Calculated properties

Compound; Symmetry; System; Theory; Remark; γ_surf [J/m^2]
Gd₃Ni₆In₂(211) surface; Im3̄m; -; r2SCAN; -; 1.3
ordered Sr₀.₅Ca₀.₅O(010) surface; Pnma; -; r2SCAN; -; 1.1
MgPdAl(112) surface; Imma; -; r2SCAN; -; 1.4
LaAg₂Al₂(111) surface; P4/nmm; -; r2SCAN; -; 1.1
SrGa₂(101̄2) surface; P6/mmm; -; r2SCAN+rVV10; -; 1.1
PbGa₂Te₄(011) surface; Cccm; -; r2SCAN+rVV10; -; 0.3
Bi3Nb12ReO36; P1; (10-1) surface; r2SCAN; may be polar; 0.9
BiCu₃S₃(100) surface; P2₁2₁2₁; -; r2SCAN+rVV10; -; 0.6
ordered Ge₀.₈₇₅Si₀.₁₂₅(111) surface; P4̄3m; -; r2SCAN; may be polar; 1.3
Rh₄GeSb₃(001) surface; Pm; -; r2SCAN; -; 1.1
Sc₂Zn₂In(101) surface; P4/mbm; -; r2SCAN; -; 1.4
A15 Nb₃Pt(221) surface; Pm3̄n; -; PBEsol; -; 2.8
Hf₂Ni₃Al₅(151) surface; Cmc2₁; spin polarization neglected; r2SCAN; -; 2.1
Fe4CoSiB2; I4/mcm; (112) surface; r2SCAN; -; 2.2
ScTi₂O₅(314̄) surface; C2/c; -; r2SCAN; -; 1.3
Pb2Se5; P1; (001) surface; r2SCAN+rVV10; may be polar; 0.3
CaHfIr₂(110) surface; Fm3̄m; -; r2SCAN; -; 1.4
Cu₈As(110) surface; Cmcm; -; r2SCAN; -; 1.1
Ca₂Si₅N₈(111̄) surface; Cc; -; r2SCAN; may be polar; 2.2
Ni₂CrSe₄(100) surface; Cm; -; r2SCAN; -; 0.5
SrMgP2O7; P21/c; (10-4) surface; r2SCAN; -; 0.8
Sb₄S₃(0001) surface; R3̄m; -; r2SCAN+rVV10; -; 0.2
Zn₃₅MoO₃₆(101̄0) surface; P3m1; -; r2SCAN; -; 1.0
Zr₃As(101) surface; P4₂/n; -; r2SCAN+rVV10; -; 2.0
Ti₄NbIn₃(301) surface; P4/mmm; -; r2SCAN; -; 1.8
Pd₂AuHg(110) surface; Fm3̄m; -; RPBE; -; 0.7
Ta8B11; Cmcm; (131) surface; r2SCAN; -; 2.8
Li₂Ni₃Zn₄(101̄2) surface; P3̄m1; spin polarization neglected; r2SCAN; -; 1.4
SiBr₂Cl₂(212̄) surface; P2₁/c; -; r2SCAN+rVV10; -; 0.1
In₈Se(211) surface; I4/mmm; -; r2SCAN; -; 0.2
Tl₂Cu₂SnTe₄(100) surface; Ibam; -; r2SCAN+rVV10; -; 0.3
CaAg₅In(101) surface; I4̄m2; -; r2SCAN; -; 0.8